Simulation summary

Within transition-state theory on r2SCAN+rVV10, bis(ethylcyclopentadienyl)ruthenium adsorbed on a full inhibitor layer of aniline (bound by aniline → C6H6N* + ½ H2; 3.3 per nm²), less one molecule per cell, on clean (10-10) surface of ruthenium (0.92 nm² cell) (remark: not checked against measurements; crowded by its periodic images; r2SCAN+rVV10's magnetism here may be an artefact; with estimated vibrations) is found to have an activation energy of non-dissociative desorption at 250 °C (Arrhenius) of 1.26 eV, a log10(A_des / s⁻¹) for molecular desorption at 250 °C of 18.2, a log10(k_des/s⁻¹) for molecular desorption at 150 °C of 3.2, a log10(k_des/s⁻¹) for molecular desorption at 250 °C of 6.1 and a log10(k_des/s⁻¹) for molecular desorption at 350 °C of 8.0.
Within transition-state theory on ωB97M-V//r2SCAN+rVV10, tricarbonyl(trimethylenemethane)ruthenium adsorbed on aminated m-HfO2(001) with 3.8 bridging NH2/nm² and 3.8 bridging OH/nm² (1.06 nm² cell) (remark: not checked against measurements; a lower, reacted state exists; the slab has a lower form) is found to have an activation energy of non-dissociative desorption at 250 °C (Arrhenius) of 0.63 eV, a log10(k_des/s⁻¹) for molecular desorption at 150 °C of 9.8, a log10(k_des/s⁻¹) for molecular desorption at 250 °C of 11.2, a log10(k_des/s⁻¹) for molecular desorption at 350 °C of 12.2 and a log10(k_des/s⁻¹) for molecular desorption at 450 °C of 12.8.
Within transition-state theory on optB88-vdW//r2SCAN+rVV10, H2 adsorbed on a full inhibitor layer of butyltrihydroxysilane (bound by Si(nBu)(OH)3 → SiC4H11O3* + H*; 2.8 per nm²) on methyl-terminated amorphous SiO2 with residual OH (2.8 Si-CH3 and 1.4 OH per nm²), a model of SiOCH (1.45 nm² cell) (remark: r2SCAN+rVV10 missed its lab check on layers' densities and losses; one patch of a glass that a learned potential made; the slab may have a lower form) is found to have an activation energy of non-dissociative desorption at 250 °C (Arrhenius) of 0.03 eV, a log10(k_des/s⁻¹) for molecular desorption at 150 °C of 12.0, a log10(k_des/s⁻¹) for molecular desorption at 250 °C of 12.1, a log10(k_des/s⁻¹) for molecular desorption at 350 °C of 12.1 and a log10(k_des/s⁻¹) for molecular desorption at 450 °C of 12.1.
RuO4 adsorbed on a full inhibitor layer of 2,2,6,6-tetramethyl-3,5-heptanedione (enol) (bound by Hthd → C11H19O2* + ½ H2; 1.7 per nm²) on bare TiN(100) (1.78 nm² cell) was studied in transition-state theory on r2SCAN+rVV10 (remark: not checked against measurements; its electronic state is in doubt; with estimated vibrations), where its activation energy of non-dissociative desorption at 250 °C (Arrhenius) equals 6.84 eV, its log10(A_des / s⁻¹) for molecular desorption at 250 °C equals 17.8, its log10(k_des/s⁻¹) for molecular desorption at 150 °C equals -63.7, its log10(k_des/s⁻¹) for molecular desorption at 250 °C equals -48.1 and its log10(k_des/s⁻¹) for molecular desorption at 350 °C equals -37.5.
Within transition-state theory on rev-vdW-DF2//r2SCAN+rVV10, HfCl4 adsorbed on a full inhibitor layer of aniline (bound by aniline → C6H6N* + ½ H2; 2.7 per nm²), less one molecule per cell, on clean (110) surface of tungsten (1.48 nm² cell) (remark: not checked against measurements; with estimated vibrations) is found to have an activation energy of non-dissociative desorption at 250 °C (Arrhenius) of 2.25 eV, a log10(k_des/s⁻¹) for molecular desorption at 150 °C of -8.5, a log10(k_des/s⁻¹) for molecular desorption at 250 °C of -3.4 and a log10(k_des/s⁻¹) for molecular desorption at 350 °C of 0.1.